Task: estimate the rev-vdW-DF2 result for RuF adsorbed on Ru/Si-terminated CsCl-type RuSi(110) precovered with 4.1 F per nm² (0.97 nm² cell).
Answer: net Bader charge of the adsorbate -0.69 e, work function change upon adsorption, ΔΦ 0.45 eV and wavenumber of the stiffest harmonic adsorbate mode 631 1/cm

Task: estimate the rev-vdW-DF2 result for CH3 adsorbed on Ir(111) precovered with 2.9 CH2CHCH2 per nm² (1.03 nm² cell).
Answer: net Bader charge of the adsorbate -0.17 e, work function change upon adsorption, ΔΦ 0.11 eV and wavenumber of the stiffest harmonic adsorbate mode 3007 1/cm

Task: estimate the rev-vdW-DF2 result for MoI4 adsorbed on Si-terminated Mo3Si(110) precovered with 17.7 Mo per nm² (slab cell with a surface area of 1.35 nm²) (remark: an adsorbed state may be short-lived; it may split as it lands).
Answer: net Bader charge of the adsorbate -1.31 e, work function change upon adsorption, ΔΦ -0.12 eV and wavenumber of the stiffest harmonic adsorbate mode 219 1/cm

Q: What does rev-vdW-DF2 give for Al(C2H5)3 on Al/Rh-terminated RhAl(110) with 3.0 preadsorbed CH2CHCH2 per nm² (slab cell with a surface area of 1.01 nm²) (remark: it may split as it lands)?
A: The net Bader charge of the adsorbate is -0.16 e, the work function change upon adsorption, ΔΦ is 0.61 eV and the wavenumber of the stiffest harmonic adsorbate mode is 3004 1/cm.

Q: What does rev-vdW-DF2 give for CH3CH2CCHCCHCH on Co/Si-terminated CoSi2(110)?
A: The net Bader charge of the adsorbate is -2.25 e, the adsorbate-induced work function change, one adsorbate per 1.21 nm² is -0.69 eV and the wavenumber of the stiffest harmonic adsorbate mode is 3010 1/cm.

Q: What does r2SCAN+rVV10 give for SiH2(NEt2)2 adsorbed on fluorinated β-Ga2O3(010), with 2.9 terminal F and 8.7 bridging F per nm² (coverage 0.49 per nm², intact) (remark: the surface is metastable, as it has a lower form)?
A: The net Bader charge of the adsorbate is 0.56 e and the adsorbate-induced shift of the vacuum level is -0.96 eV.

Q: What does rev-vdW-DF2 give for C2H5 adsorbed on Mo(110) precovered with 3.6 PF3 per nm² (1.12 nm² cell)?
A: The net Bader charge of the adsorbate is -0.39 e, the work function change upon adsorption, ΔΦ is -0.17 eV and the wavenumber of the stiffest harmonic adsorbate mode is 3052 1/cm.

Task: estimate the rev-vdW-DF2 result for Rh(EtCp)(CO)2 adsorbed on Rh(111) precovered with 7.6 CO per nm² (slab cell with a surface area of 1.57 nm²).
Answer: net Bader charge of the adsorbate 0.33 e, work function change upon adsorption, ΔΦ -1.19 eV and wavenumber of the stiffest harmonic adsorbate mode 3187 1/cm

Q: What does rev-vdW-DF2 give for CH3 adsorbed on the Co/Si-terminated (100) surface of CoSi precovered with Co at 20.5 nm⁻² (slab cell with a surface area of 1.17 nm²)?
A: The net Bader charge of the adsorbate is -0.30 e, the work function change upon adsorption, ΔΦ is -0.18 eV and the wavenumber of the stiffest harmonic adsorbate mode is 3012 1/cm.

Q: What does r2SCAN+rVV10 give for Mo(C6H6)2 adsorbate on the clean (0001) surface of cobalt (coverage 1.19 × 10¹⁴ cm⁻², molecular state) (remark: partly dissociated, with a bond stretched by over 18%)?
A: The net Bader charge of the adsorbate is -0.55 e and the unsigned net spin moment of the adsorbate by Hirshfeld population analysis is 0.15 μ_B.

Q: What does r2SCAN+rVV10 give for atomic N adsorbed on TiN(111), with a full layer of F in the places of the next N (coverage of 1.08 × 10¹⁴ cm⁻²) (remark: an idealized termination; a bond of the surface opens)?
A: The net Bader charge of the adsorbate is -1.45 e, the adsorption-induced work function change is 0.14 eV and the unsigned net spin moment of the adsorbate by Hirshfeld population analysis is 0.00 μ_B.

Task: estimate the r2SCAN+rVV10 result for RuCp2 adsorbed on bare Nb(110) (coverage 0.81 × 10¹⁴ cm⁻², molecular state) (remark: partly dissociated, with a bond stretched by over 18%).
Answer: net Bader charge of the adsorbate -2.20 e and adsorption-induced work function change -1.15 eV

Q: What does rev-vdW-DF2 give for SiH3SiHSiH3 adsorbed on Ni/Si-terminated NiSi(111) precovered with 1.9 acac per nm² (1.54 nm² cell, acac: acetylacetonate)?
A: The net Bader charge of the adsorbate is -0.10 e, the work function change upon adsorption, ΔΦ is 0.06 eV and the wavenumber of the stiffest harmonic adsorbate mode is 2188 1/cm.

Task: estimate the rev-vdW-DF2 result for Si3H8 adsorbed on Si-terminated RhSi(011) (MnP type, axes b < a < c) carrying 7.6 preadsorbed Cl per nm² (slab cell with a surface area of 1.58 nm²) (remark: an adsorbed state may be short-lived).
Answer: net Bader charge of the adsorbate 0.02 e, work function change upon adsorption, ΔΦ 0.02 eV and wavenumber of the stiffest harmonic adsorbate mode 2160 1/cm

Q: What does r2SCAN+rVV10 give for methyl alcohol adsorbed on a bare (110)-oriented GaP substrate (coverage 0.80 × 10¹⁴ cm⁻², molecular state)?
A: The net Bader charge of the adsorbate is 0.01 e and the adsorbate-induced shift of the vacuum level is -0.60 eV.

Task: estimate the rev-vdW-DF2 result for Al(CH3)3I on θ-CuAl2(101), Al/Cu termination.
Answer: net Bader charge of the adsorbate -0.67 e, adsorbate-induced work function change, one adsorbate per 1.41 nm² 0.04 eV and wavenumber of the stiffest harmonic adsorbate mode 3020 1/cm

Task: estimate the rev-vdW-DF2 result for SiHI2 adsorbed on Si-terminated PtSi(011) (axes b < a < c) precovered with 3.8 CH3 per nm² (1.58 nm² cell).
Answer: net Bader charge of the adsorbate -0.19 e, work function change upon adsorption, ΔΦ 0.11 eV and wavenumber of the stiffest harmonic adsorbate mode 2135 1/cm

Q: What does r2SCAN+rVV10 give for CoCp2 adsorbed on bare RuAl(110) (coverage 1.00 × 10¹⁴ cm⁻², molecular state) (remark: partly dissociated, with a bond stretched by over 18%; at best metastable, as a reacted form is lower in r2SCAN+rVV10)?
A: The net Bader charge of the adsorbate is -1.45 e, the adsorption-induced work function change is -1.10 eV and the unsigned net spin moment of the adsorbate by Hirshfeld population analysis is 1.02 μ_B.

Task: estimate the r2SCAN+rVV10 result for Sn(NMe2)4 adsorbed on bare Al(111) (coverage 0.91 per nm², intact) (remark: partly dissociated, with a bond stretched by over 18%; at best metastable, as a reacted form is lower in r2SCAN+rVV10; some Bader basins are ill defined).
Answer: net Bader charge of the adsorbate -1.41 e

Q: What does r2SCAN+rVV10 give for O3/diamond(111) with 1 ML of H atop the surface C atoms (coverage 1.14 × 10¹⁴ cm⁻², molecular state) (remark: the gap nearly closes, so it's sensitive to the cell and method)?
A: The net Bader charge of the adsorbate is -0.41 e, the adsorbate-induced shift of the vacuum level is 1.52 eV and the unsigned net spin moment of the adsorbate by Hirshfeld population analysis is 0.40 μ_B.

Q: What does rev-vdW-DF2 give for MoOCl4 on N(CH3)2-precovered (3.2 nm⁻²) Si-terminated tetragonal MoSi2(112) (slab cell with a surface area of 1.24 nm²)?
A: The net Bader charge of the adsorbate is -1.85 e, the work function change upon adsorption, ΔΦ is 1.06 eV and the wavenumber of the stiffest harmonic adsorbate mode is 603 1/cm.

Q: What does r2SCAN+rVV10 give for SiH2(NEt2)2 adsorbed on Ge(100)-(2×1), with one Cl on each dimer atom (coverage 0.39 × 10¹⁴ cm⁻², molecular state)?
A: The net Bader charge of the adsorbate is 0.06 e and the adsorbate-induced shift of the vacuum level is -0.24 eV.

Q: What does rev-vdW-DF2 give for SiH3N(CH3)2 adsorbed on Si-terminated IrSi(011) (axes b < a < c) with 19.1 Ir per nm² adsorbed beforehand (slab cell with a surface area of 1.57 nm²) (remark: it may split as it lands)?
A: The net Bader charge of the adsorbate is 0.21 e, the work function change upon adsorption, ΔΦ is -0.91 eV and the wavenumber of the stiffest harmonic adsorbate mode is 3032 1/cm.

Q: What does r2SCAN+rVV10 give for hexafluorobutadiene adsorbed on bare bixbyite Y2O3(111) (coverage 0.52 × 10¹⁴ cm⁻², molecular state) (remark: at best metastable, as a reacted form is lower in r2SCAN+rVV10)?
A: The net Bader charge of the adsorbate is -0.33 e and the adsorbate-induced shift of the vacuum level is 0.51 eV.